Calculated properties

MgGa2Te3Se (P1) was studied in HSE06, where its calculated bandgap energy equals 2.37 eV.